Simulation summary

Within hybrid DFT (HSE06), Pt3SnHfSe10 in P3m1 (remark: doubtful: so small a gap may close between the k-points) is found to have a calculated E_g of 0.02 eV. Within RS-DDH, ZnCdCs2F6 in P4/mmm (P4/mmm-type order, 33% pairs of dissimilar atoms) is found to have a calculated E_g of 7.35 eV. Within WC, Au2Nb in P6/mmm (+3% biaxial strain in (0001), no Poisson relaxation) is found to have a calculated E_g of 0.00 eV. ramsdellite titanium dioxide in Pnma was studied in HSE12, where its calculated E_g equals 4.62 eV. In experiments on TiO2 (anatase, I41/amd), the band gap is 3.28 eV (commercial powder, 9 m2/g). Within r²SCAN+rVV10, C7H5IO2 in P21 is found to have a calculated E_g of 2.36 eV. ZrHf2Ge2 in P4/mbm was studied in hybrid DFT (HSE06), where its calculated E_g equals 0.00 eV. Within ωB97X, C4H8N10O8 in P-1 is found to have a calculated E_g of 8.58 eV. Within hybrid DFT (HSE06), Al2Ir2FeMnTa2 in P-4m2 is found to have a calculated E_g of 0.00 eV. VS3 in P-1 (strained +3% in shear between [100] and [010]) was studied in PBEsol+DMFT, where its calculated E_g equals 0.00 eV. NiCoPt2Ge2 in P-4m2 (keeping the Pt2NiPdGe2 lattice) was studied in vdW-DF-C09, where its calculated E_g equals 0.00 eV. Within HSE12s+SOC, Pb2LiKS3 in Cm is found to have a calculated E_g of 1.85 eV. Within HSE03, Nb4TiC4 in I4/m (uniaxial [110] strain of +2%) is found to have a calculated E_g of 0.00 eV. AsOFCl2 in P21/c (at 4 GPa) was studied in mBEEF, where its calculated E_g equals 3.62 eV. RhAgRb2Cl6 in Fm-3m was studied in ωB97X, where its calculated E_g equals 7.42 eV. BiAu2Sr2 in Immm was studied in r²SCAN+SOC, where its calculated E_g equals 0.00 eV. Within sX-LDA, C4H4I2ZnN2 in Imma (under an applied pressure of 3 GPa) is found to have a calculated E_g of 2.03 eV.